With r2SCAN, we obtain for La3Pd2Cu4 (space group C2/m, no. 12) an intraband plasma frequency of 4.03 eV, a square root of the mean-square Fermi velocity of 4.39 ×10⁵ m/s, a resistivity–mean free path product (ρλ) of 14.5 ×10⁻¹⁶ Ω m², a plasma frequency along the direction where it is lowest of 3.41 eV, a maximum plasma energy ħω_p of 4.35 eV and a ρ × λ (best axis) of 12.5 ×10⁻¹⁶ Ω m².
Calculations on Ca2Zn6In (space group P-3m1, no. 164) with r2SCAN yield a mean Bader charge on calcium atoms of 1.36 e, a mean Bader charge on zinc atoms of -0.35 e and a mean Bader charge on indium atoms of -0.62 e.
Calculations on Ni2S (space group C2/c) with r2SCAN yield a N(EF) of 0.60 per eV per atom.
Calculations on SnB12H12 (space group C2/c, no. 15) with r2SCAN yield a conduction-band effective mass at 12° from the c axis of 0.56 m0, an effective mass of electrons at an angle of 12° to the normal of the (100) plane of 4.3 m0 and an effective mass of electrons along the crystallographic b axis of 11 m0.
With r2SCAN, we obtain for Rb2MgZn3F12 (space group R-3m, no. 166) a zinc 3d density of states at the Fermi energy per eV per zinc atom of 0.49 and a fluorine 2p density of states at the Fermi energy per eV per fluorine atom of 0.27.
Calculations on SrCr(PO4)2 (space group C2/m) with r2SCAN+U yield an elastic constant C11 of 128 GPa, an elastic constant C12 of 59.8 GPa, an elastic constant C13 of 27.4 GPa, an elastic constant C22 of 245 GPa, an elastic constant C23 of 65.0 GPa and an elastic constant C33 of 131 GPa.
With r2SCAN, we obtain for Cs2CdSn (space group Cmcm, no. 63) an a-axis hole mass mh,a of 0.80 m0, a m*h,b of 2.0 m0 and a hole eff. mass (c direction) of 2.3 m0.
Calculations on Li4FeCrO6 (space group P1, no. 1) with r2SCAN+U yield a valence-band separation Ev1 − Ev2 within the VBM spin channel of 0.09 eV.